First-principles data

Crystal	Space group	System	Method	Remark	Substitution energy [eV]
Hf<sub>3</sub>Sn<sub>3</sub>N<sub>8</sub>	R-3m, no. 166	substitutional antimony impurity at the tin site (6-fold site), 1 in every 6 substituted	GGA-PBE	doubtful: it includes the strain energy of another functional's geometry	0.99